* C6H8Cl2N2Pd (space group P2/c): r2SCAN+rVV10 electron band mass 1.68 mₑ
* C46H26Br6N8O12 (space group P-1), at 1 GPa: vdW-DF2 (remark: doubtful) electron band mass 5.57 mₑ
* CdHg₂ZnS₄ (space group P3m1, No. 156): AM05 electron band mass 0.06 mₑ
* PdS₂Br₆ (space group P-1, No. 2), pressure: 8 GPa: r2SCAN+rVV10 electron band mass 0.41 mₑ
* C₆H₁₀INO₂ (space group P-1, No. 2), pressure: 8 GPa: r2SCAN+D3(BJ) (remark: doubtful) electron band mass 3.72 mₑ
* Te₂SeSO₈ (space group Cm, No. 8), -0.5% [010] uniaxial strain: GGA-PBEsol electron band mass 0.53 mₑ
* Mg₃Ga₂O₆ (space group R3m, No. 160), lattice parameters set to Mg₃In₂O₆ values: r2SCAN+rVV10 electron band mass 0.27 mₑ
* YGeTaO6 (space group P312): GGA-PBEsol electron band mass 0.61 mₑ
* MgCdZnSe₃ (space group P6₃mc, No. 186), pressure: 6 GPa: GLLB-SC electron band mass 0.15 mₑ
* Ga₃Al₂P₄As (space group R3m, No. 160), biaxially strained by +0.5% in the (0001) plane: GGA-PBEsol electron band mass 0.35 mₑ
* CsNaTlPO4 (space group I-4): WC electron band mass 1.88 mₑ
* Ca3GeO5 (space group P-43m), -1% biaxial strain in the (001) plane: HSE electron band mass 0.42 mₑ
* Pb₅SnS₃Te₃ (space group P3m1, No. 156), -1.2% [0001] uniaxial strain: r²SCAN electron band mass 0.28 mₑ
* AlB₂N₂P (space group P3m1, No. 156): r²SCAN electron band mass 0.40 mₑ
* Sr₆N₂BiSb (space group Fm-3m, No. 225): GGA-PBEsol (remark: doubtful: the gap is so narrow that the bands may be inverted) electron band mass 0.15 mₑ
* Ca₄Ga₆O₁₂S (space group I-43m, No. 217): GGA-PBEsol electron band mass 0.42 mₑ